DFT results

Q: What does rev-vdW-DF2 give for an adlayer of SiF on Si-terminated NbSi2(10-12) (1.53 nm² cell)?
A: The WF at 0.7 per nm² is 5.05 eV, the mean atoms-in-molecules (Bader) net charge per adsorbate at 0.7 per square nanometre is -0.22 e, the WF at 2.0 per nm² is 5.30 eV, the mean atoms-in-molecules (Bader) net charge per adsorbate at 2.0 per square nanometre is -0.25 e, the WF at 3.9 per nm² is 5.58 eV and the mean atoms-in-molecules (Bader) net charge per adsorbate at 3.9 per square nanometre is -0.23 e.

Q: What does r2SCAN + Boltzmann transport with a constant mean free path give for SrPd2Bi2 in P4/nmm, no. 129 (crystal structure from r2SCAN) (remark: this method missed its lab check; without dispersion, so weakly bound layers or chains may lie too far apart; so anisotropic that a polycrystal's value can lie far from the mean)?
A: The effective carrier density derived from the magnitude of the averaged Hall coefficient at 295 K is 2.49 ×10²² cm⁻³ and the Hall mobility per nm of mean free path at 295 K is 1.28 cm2/V·s.

Q: What does r2SCAN give for a hydroxyl's O at interstitial H (charge +1) in amorphous phase of In-Ga-Zn-O with 1:3:2 cation stoichiometry (remark: such values missed their lab check; a learned potential made the glass)?
A: The unsigned ¹⁷O QCC (C_Q), avg. of 21 sites is 5.68 MHz, the 21-site minimum of the magnitude of C_Q = eQV_zz/h for O-17 is 2.77 MHz, the maximum magnitude of the ¹⁷O quadrupolar coupling constant C_Q over 21 sites is 7.21 MHz, the standard deviation (1σ) of the magnitude of the ¹⁷O quadrupolar coupling constant C_Q over 21 sites is 1.21 MHz, the average magnitude of C_Q = e²qQ/h for ¹⁷O over the 4 sites with a bonding environment of 1 In and 1 Ga is 6.08 MHz and the size of the quadrupole coupling C_Q of ¹⁷O (mean over the 3 sites where it's bonded to 1 In, 1 Ga and 1 Zn) is 5.78 MHz.

Task: estimate the r2SCAN result for an O atom (bonded to 4 In; 3.85 Å from the defect) at an O vacancy holding two H (charge +2; as one H on metal and a hydroxyl; the missing O was bonded to 3 In; nearest metals In at 1.8 Å, In at 2.3 Å, In at 2.3 Å, In at 3.2 Å and In at 3.6 Å) in amorphous phase of In-Ga-Zn-O with 10:1:1 cation stoichiometry (remark: such values missed their lab check; a learned potential made the glass).
Answer: oxygen-17 quadrupolar coupling C_Q 2.47 MHz and electric-field-gradient (EFG) asymmetry η 0.09

Q: What does r2SCAN-D4//ωB97X-D3(BJ) give for the ligand-exchange pathway from SiHCl3 + Al(CH3)3 to SiHCl2CH3 + Al(CH3)2Cl in the gas phase (remark: not checked against measurements)?
A: The enthalpy change of the reaction at 298 K is -94.8 kJ/mol.

Q: What does harmonic transition-state theory on optB88-vdW//rev-vdW-DF2 give for CHCCHCHCC* dissociation into CCHCHCC* and CH* on Ru(10-11) (remark: the same calculation in rev-vdW-DF2 missed its lab check on barriers)?
A: The log₁₀ of the forward rate constant k_f (s⁻¹) at 200 °C is 3.2, the log₁₀ of the forward rate constant k_f (s⁻¹) at 300 °C is 5.0, the log₁₀ of the forward rate constant k_f (s⁻¹) at 400 °C is 6.4 and the log10 of the reverse rate constant in s⁻¹ at 300 °C, per site at unit coverages is -0.2.

Q: What does ωB97M-V/C-PCM//B3LYP-D4 give for Hf–N bond breaking by HF(aq) aided by H3O⁺(aq) at an oxidized hafnium nitride surface (cluster model: Hf(OH)3-NHHf(OH)3) (3 extra explicit H2O, [preassociated etchant] = 1 M, via initial coordination of the entering group to the metal) (remark: this method missed its lab check; rough, as its top isn't a saddle; the metal has fewer neighbors than in many solids, so may react far more easily than its film; the metal may hold too few waters; ωB97M-V's barriers on metals are below measured ones; forms with a further bridge, which can be much lower, were left out)?
A: The ΔG‡ at 25 °C (maximum rise in G from the reactants or any prior minimum) is 78.8 kJ/mol and the log10 of the Eyring rate constant per bond (s⁻¹) at 25 °C and 1 M preassociated etchant is -1.0.

Q: What does ωB97M-V//r2SCAN+rVV10 give for the ligand transfer F* + Hacac → acac* + HF, which hands acac to a top Si atom (originally bonded to 3 O and 1 F) on α-cristobalite SiO2(101) with 4.9 F per nm² (1.63 nm² cell) (remark: r2SCAN+rVV10 missed its lab check on barriers; the product has a lower form)?
A: The effective barrier including desorption, defined as the largest rise from any state to a later state is 1.23 eV.

Task: estimate the scalar-relativistic PBE0 result for an isolated pair of neutral Zn and Lu atoms (lowest electronic state found, head-on collision, by centre-of-mass energy) (remark: not checked against measurements).
Answer: internuclear separation at closest approach for E = 1000 eV 0.650 Å and internuclear separation at closest approach for E = 3000 eV 0.4743 Å

Q: What does LAK on r2SCAN geometries give for an O atom (bonded to 1 Ga and 3 Zn; 3.24 Å from the defect) at an O vacancy (charge 0; the missing O was bonded to 2 In and 2 Zn; nearest metals Zn at 1.7 Å, In at 1.9 Å, In at 2.1 Å, Zn at 2.6 Å and Zn at 3.2 Å) in amorphous InGaZnO4 (cooled at 270 K/ps) (remark: such values missed their lab check; a learned potential made the glass)?
A: The oxygen-17 quadrupolar coupling C_Q is 2.44 MHz.

Task: estimate the r2SCAN+rVV10 result for rock salt AlN with Zn on 25% of the cation sites and V on 12.5% of the cation sites (stress-free, one quasi-random Al30Zn12V6N48 cell).
Answer: effective coordination number around N 5.5 and average bond distance of N to its bonded neighbors 2.036 Å

Task: estimate the r2SCAN+rVV10 result for an isolated AlN(10-10) slab of 5 cation planes built from the P6_3mc wurtzite phase (bare surfaces) (remark: not checked against measurements).
Answer: mean interplanar spacing of cation planes 1 and 2 over both film surfaces, indexed from each surface inwards 2.627 Å and mean interplanar spacing of cation planes 2 and 3 over both film surfaces, indexed from each surface inwards 2.658 Å